## La3MnFe8 (R3m)
r²SCAN+SOC results
magnetic anisotropy constant: 0.41 MJ/m³
magnetic anisotropy energy: 0.057 meV per magnetic atom
magnetic anisotropy field: 0.82 T
magnetic hardness parameter: 0.57
bound on the energy product: 319 kJ/m³

## GaIn₃P₄ (P4̄3m), indium self-interstitial (Inᵢ)
HSE06 results
transition level above valence band (+3/+2): 0.41 eV
transition level below conduction band (+3/+2): 1.16 eV
transition level above valence band (+2/+1): 0.68 eV
transition level below conduction band (+2/+1): 0.89 eV

## tetragonal tin dioxide (100) with a rhombohedral bismuth ferrite (112̄0) overlayer
r²SCAN+rVV10 results
work of separation: 2.18 J/m²
interface dipole: -2.33 eV

## CuCa₂Sr (P4/mmm)
r2SCAN results
states at the Fermi level per eV per atom of its element (Sr 4d): 0.30
states at the Fermi level per eV per atom of its element (Ca 3d): 0.44
states at the Fermi level per eV per atom of its element (Cu 3d): 0.045

## SnCuEr₃S₇ (P6₃)
r2SCAN results
remark: signs depend on the cell's orientation
second-harmonic coefficient (d33): -4.77 pm/V

## rhombohedral Ba₂NF(101̄4)/tetragonal AlInP₂(001) [zincblende (100)] stack
r²SCAN+rVV10 with HSE06 band edges results
remark: this method missed its lab check
valence offset (film less substrate): 0.07 eV
conduction offset (film less substrate): -0.28 eV

## soddyite (U₂SiO₈·2H₂O), p-type conduction
HSE06+SOC results
highest power factor over relaxation time (with a coefficient of at least 100 microvolt per K, 300 K): 6.5 ×10¹⁰ W/(m K² s)

## Pd₁₂MnTi₃ (P4/mmm)
r²SCAN+SOC results
orbital moments (spins along c, Mn): 0.013 μB
orbital moments (spins along a, Mn): 0.013 μB

## IrLu₆O₁₂ (R3̄), Ir-193 Mossbauer data
r2SCAN results
quadrupole splitting (Ir): 1.28 mm/s
field gradient Vzz (Ir): 8.30 ×10²¹ V/m²
field gradient's asymmetry (Ir): 0.01

## TiAuSi2 (Cmcm), 197Au Mössbauer spectrum
r2SCAN results
quadrupole splitting (Au): -1.84 mm/s
field gradient Vzz (Au): -16.9 ×10²¹ V/m²
field gradient's asymmetry (Au): 0.40

## Al₃Ir₂La₂ (C2/m)
r2SCAN results
field gradient Vzz (Ir): 25.0 ×10²¹ V/m²
field gradient's asymmetry (Ir): 0.40

## AuSbPo (C2/c), Au-197 Mossbauer data
r²SCAN+rVV10 results
quadrupole splitting (Au): 2.48 mm/s
field gradient Vzz (Au): 22.0 ×10²¹ V/m²
field gradient's asymmetry (Au): 0.62

## IOF₃ (P2₁2₁2₁)
r²SCAN+rVV10 results
rms displacement along one axis at 0 K (I): 0.038 Å
rms displacement along one axis at 0 K (O): 0.066 Å
rms displacement along one axis at 0 K (F): 0.075 Å

## Mn2IrSi (I-4m2), 193Ir Mössbauer spectrum
r2SCAN results
quadrupole splitting (Ir): 1.54 mm/s
field gradient Vzz (Ir): 9.72 ×10²¹ V/m²
field gradient's asymmetry (Ir): 0.40

## vanadium nitride on top of zinc sulfide (110)
r2SCAN results
interface energy: 1.42 J/m²

## Ni₄FeHf (F4̄3m)
r2SCAN results
bulk modulus: 198 GPa

## VRh3In2 (P4/mmm)
r2SCAN results
states at Fermi level: 0.50 per eV per atom
unenhanced Sommerfeld coefficient: 7.08 mJ/(mol K²)

## NiCO₅ (P1)
HSE06 results
calculated least direct gap: 3.41 eV

## Au₅Pd₅Mn₂ (C2/m)
r²SCAN+SOC results
magnetic anisotropy energy: 0.099 meV per magnetic atom
magnetic anisotropy field: 0.73 T

## V₂NbAs₃ (Pmc2₁)
r²SCAN+SOC results
magnetic anisotropy constant: 0.30 MJ/m³
magnetic anisotropy energy: 0.092 meV per magnetic atom

## La2Ir2Sn (C2/c)
r2SCAN results
field gradient Vzz (Ir): 29.2 ×10²¹ V/m²
field gradient's asymmetry (Ir): 0.71

## TaLi₅O₅ (C2/m), tantalum-site tungsten (W_{Ta})
r²SCAN with HSE06 band edges results
emission width at 300 K (hole capture at charge 0): 0.76 eV

## Y3IrAgAuIn3 (P-6)
r2SCAN results
field gradient Vzz (Ir): 43.5 ×10²¹ V/m²
field gradient's asymmetry (Ir): 0.00
quadrupole coupling size (Ir): 858 MHz
highest NQR line (Ir): 429 MHz

## AuNb₂Zr₂ (I4/mmm)
r2SCAN results
lowest plasmon: 11.11 eV